Simulation summary

CdBa2(110) surface (I4/mmm, tetragonal), 11.9 Å thick film
functional: DFT (LDA)
density of states within about 0.2 eV of the Fermi level: 1.163 states/eV per atom

rock salt plutonium monoantimonide(110) surface, 10.9 Å thick film
functional: DFT-PBEsol
work function: 3.68 eV

Ag3AsS4 (silver thioarsenate) (I-42m, tetragonal), (100) surface plane, 14.1 Å thick film
functional: DFT-PBEsol
electron affinity: 5.16 eV

NbHf3CN2 (Imm2, orthorhombic), neutral missing C atom, 35 atoms per supercell, pure elements as reference
functional: r²SCAN+SOC
remark: doubtful: it includes the strain energy of another functional's geometry
formation energy: 1.35 eV

MgBi2 (C2/m), neutral Bi vacancy (12-fold site), 36-atom cell, Bi-rich
functional: DFT-PBEsol
formation energy: 0.48 eV

BiLaCa2O6(11-20) surface (R-3, rhombohedral), 6.0 Å thick film
functional: HISS+SOC
ionization energy: 7.15 eV

MnBaP (P4/nmm, tetragonal), Se incorporated on the P sublattice, site fraction 1/8
functional: BEEF-vdW
density of states within about 0.4 eV of the Fermi level: 0.726 states/eV per atom
spin polarisation near the Fermi level: -20.53 %
net spin moment of the cell: 11.68 μB
largest spin moment on one atom: 1.665 μB

ordered Ba0.5Ca0.5Mg0.5Zn0.5 (F-43m, cubic), neutral C interstitial, 32 atoms per supercell, pure elements as reference
functional: DFT-HSE06
remark: doubtful: it includes the strain energy of another functional's geometry
formation energy: 1.63 eV

Mg4Au3In (R-3m), (10-10) surface, 6.8 Å film
functional: DFT-r2SCAN
mean distance to the nearest neighbour: 2.732 Å
distance between the film's outermost nuclei: 6.085 Å
shortest distance between two atoms: 2.644 Å

BiZrY(100) surface (I4/mmm, tetragonal), 8.5 Å thick film
functional: mBEEF
calculated band gap: 0.00 eV

Al2MgBaSi(100) surface (Imm2, orthorhombic), 9.0 Å thick film
functional: HISS
work function: 3.03 eV

V2SrO5 (P2_1/m, monoclinic), neutral missing O atom (next to 1 V), calculated in a cell of 32 atoms
functional: TASK
net spin moment of the cell: 2 μB
largest spin moment on one atom: 2.404 μB

SrO3(100) surface (Aea2, orthorhombic), 11.7 Å thick film
functional: optB88-vdW
ionization energy: 4.31 eV

LaBSiO5 (P3_1, trigonal), neutral He interstitial, 24 atoms per supercell, pure elements as reference
functional: LAK
remark: doubtful: it includes the strain energy of another functional's geometry
formation energy: 1.01 eV

TaZr4N4 (I4/m, tetragonal), neutral missing Zr atom, calculated in a cell of 36 atoms
functional: optPBE-vdW
density of states within about 0.4 eV of the Fermi level: 0.389 states/eV per atom

VNbIn2O8 (Amm2, orthorhombic)
functional: DFT-r2SCAN
volume: 14.2 Å³ per atom

ordered W0.4Mo0.6S0.4Se1.6, Ta incorporated on the W sublattice (next to 6 Se) in a sheet, 25% Ta-doped
functional: DFT-HSE06
work function: 5.65 eV

Ti3Pb2BaO9 (Pm, monoclinic), neutral missing O atom (site 4 of 9), calculated in a cell of 30 atoms
functional: DFT (LDA)
remark: doubtful
net spin moment of the cell: 0.457 μB
largest spin moment on one atom: 0.066 μB

Cu2BeBr4 (I-42m, tetragonal)
functional: DFT-HSE06
calculated smallest direct gap: 3.560 eV
hole mass (harmonic mean over directions): 1.112 m_e

Sn5Mo(100) surface (I4/mcm, tetragonal), 3.6 Å thick film
functional: DFT-r2SCAN
calculated band gap: 0.00 eV

HgLi2SiSe4(100) surface (I-42m, tetragonal), 14.3 Å thick film
functional: HSE12
electron affinity: 3.80 eV

Ti2FePtSb2 (Fdd2), As substituting for Sb, 1 in 8
functional: DFT-PBEsol
substitution energy: -0.13 eV

LaZnSi (I-4m2), (100) surface, 4.2 Å film
functional: DFT-r2SCAN
surface energy: 1.20 J/m²

ordered Ge0.25Si0.75 (Cmme, orthorhombic)
functional: PET-MAD-S 1.6 (machine-learned potential)
volume: 22.0 Å³ per atom

TiPrGe(100) surface (P4/nmm, tetragonal), 4.0 Å thick film
functional: PBEsol+U
magnetic moment: 1.08 μB per atom

Ti2HfN(100) surface (Cmmm, orthorhombic), 6.8 Å thick film
functional: r²SCAN+SOC
work function: 4.16 eV

SnIn2ZnAs4 (I-42m, tetragonal), Te incorporated on the As sublattice, site fraction 1/16
functional: DFT-HSE06
remark: doubtful
substitution energy: 0.66 eV

CeCuAl (P-62m)
functional: DFT-PBEsol
magnetic moment: 0.17 μB per atom

RuRhPt2Al4 (P4mm), neutral Al vacancy (next to 6 Al, 4 Pt and 4 Ru), 32-atom cell
functional: AM05
density of states within about 0.4 eV of the Fermi level: 0.364 states/eV per atom

LaPt4Ni (P6/mmm)
functional: DFT-PBEsol
formation energy: -0.69 eV per atom

W3MoSeTe7 (P3m1)
functional: DFT (LDA)
calculated widest gap near the Fermi level: 0.531 eV
calculated gap between filled and empty levels: 0.531 eV

NbTiHf3N5 (R3m, rhombohedral), neutral missing Hf atom (site 1 of 3), 40 atoms per supercell, pure elements as reference
functional: PET-MAD-S 1.6 (machine-learned potential)
formation energy: 1.85 eV